Simulation summary

We ran harmonic transition-state theory on RPBE//rev-vdW-DF2 on OC(O)CCO* → CC(O)O* + CO* on Ir(100) and found that its log₁₀ of the forward rate constant k_f (s⁻¹) at 200 °C is 8.3, its log₁₀ of the forward rate constant k_f (s⁻¹) at 300 °C is 9.1, its log₁₀ of the forward rate constant k_f (s⁻¹) at 400 °C is 9.7 and its common logarithm of the rate constant of the back reaction in s⁻¹ per site, at 300 °C and unit coverages is -2.1.

We ran harmonic transition-state theory on RPBE//rev-vdW-DF2 on H₂O(ads) → OH(ads) + H(ads) on Ru(0001) at a C₂H₅ precoverage of 5.9 nm⁻² (periodic surface cell of 1.02 square nanometres) and found that its log₁₀ of the forward rate constant k_f (s⁻¹) at 200 °C is 0.7, its log₁₀ of the forward rate constant k_f (s⁻¹) at 300 °C is 2.4, its log₁₀ of the forward rate constant k_f (s⁻¹) at 400 °C is 3.7, its common logarithm of the rate constant of the back reaction in s⁻¹ per site, at 300 °C and unit coverages is 5.0 and its common logarithm of the reaction probability per surface collision from the gas phase at 300 °C, layer blocking not included is -11.8.

When the reaction Mo(PF3)6* → Mo(PF3)5* + PF3* on Mo(110) precovered with 4.6 N per nm² (1.75 nm² cell) is calculated with harmonic transition-state theory on rev-vdW-DF2 (remark: this method missed its lab check on clean surfaces' barriers; the layer rearranges into a higher form than its reference, and a lower one may exist; the search may have missed a lower arrangement of the layer; only an estimate, as no saddle converged), the log₁₀ of the forward rate constant k_f (s⁻¹) at 200 °C is -9.4, the log₁₀ of the forward rate constant k_f (s⁻¹) at 300 °C is -5.5, the log₁₀ of the forward rate constant k_f (s⁻¹) at 400 °C is -2.8 and the common logarithm of the reaction probability per surface collision from the gas phase at 300 °C, layer blocking not included is -18.9.

We ran harmonic transition-state theory on RPBE//rev-vdW-DF2 on the reaction Al(Me-amd)I* → Al(Me-amd)* + I* on Al-terminated Ni2Al3(10-11) (Me-amd: N,N'-dimethylacetamidinate) and found that its log₁₀ of the forward rate constant k_f (s⁻¹) at 200 °C is 7.4, its log₁₀ of the forward rate constant k_f (s⁻¹) at 300 °C is 8.3, its log₁₀ of the forward rate constant k_f (s⁻¹) at 400 °C is 9.0 and its common logarithm of the rate constant of the back reaction in s⁻¹ per site, at 300 °C and unit coverages is 10.1.

We ran harmonic transition-state theory on RPBE//rev-vdW-DF2 on the reaction Rh(CH2CHCHCH2)(Cp)* → Rh(CH2CHCHCH2)* + (Cp)* on Rh(111) precovered with 5.7 NH per nm² (periodic surface cell of 1.57 square nanometres) (remark: an adsorbate's ring lies on the surface, and has nearly left its metal; an adsorbed state may be short-lived; may be too fast, as any rise to the separated fragments isn't counted; the reactant is unbound in this method, so this means little) and found that its log₁₀ of the forward rate constant k_f (s⁻¹) at 200 °C is 12.4, its log₁₀ of the forward rate constant k_f (s⁻¹) at 300 °C is 12.5 and its log₁₀ of the forward rate constant k_f (s⁻¹) at 400 °C is 12.6.

We ran harmonic transition-state theory on rev-vdW-DF2 on the dissociation step *CH₃CH → *CH₃ + *CH on the (110) facet of RuAl terminated by both Al and Ru (remark: this method missed its lab check on barriers) and found that its log₁₀ of the forward rate constant k_f (s⁻¹) at 200 °C is 3.3, its log₁₀ of the forward rate constant k_f (s⁻¹) at 300 °C is 5.2, its log₁₀ of the forward rate constant k_f (s⁻¹) at 400 °C is 6.5 and its common logarithm of the rate constant of the back reaction in s⁻¹ per site, at 300 °C and unit coverages is 1.4.

We ran harmonic transition-state theory on RPBE//rev-vdW-DF2 on the reaction Al(Me-amd)I2* → AlI2* + Me-amd* on Al/Cu-terminated η2-CuAl(001) (axes b < c < a) (Me-amd: N,N'-dimethylacetamidinate) and found that its log₁₀ of the forward rate constant k_f (s⁻¹) at 200 °C is 11.2, its log₁₀ of the forward rate constant k_f (s⁻¹) at 300 °C is 11.7, its log₁₀ of the forward rate constant k_f (s⁻¹) at 400 °C is 12.0, its common logarithm of the rate constant of the back reaction in s⁻¹ per site, at 300 °C and unit coverages is 8.0 and its reactive sticking coefficient at 300 °C (log10) is -4.5.

When the ZrHCl₃* → ZrCl₃* + H* step on Al-terminated D0₂₃-ZrAl₃(110) is calculated with harmonic transition-state theory on rev-vdW-DF2 (remark: this method missed its lab check on barriers), the log₁₀ of the forward rate constant k_f (s⁻¹) at 200 °C is 6.4, the log₁₀ of the forward rate constant k_f (s⁻¹) at 300 °C is 7.7, the log₁₀ of the forward rate constant k_f (s⁻¹) at 400 °C is 8.6 and the common logarithm of the rate constant of the back reaction in s⁻¹ per site, at 300 °C and unit coverages is 11.6.